Calculated properties

formula; symmetry; method; V/N [Å³ per atom]
hexagonal Zr2FeOs3; #194; r²SCAN; 16.3
orthorhombic BeCN2; #62; r²SCAN; 9.5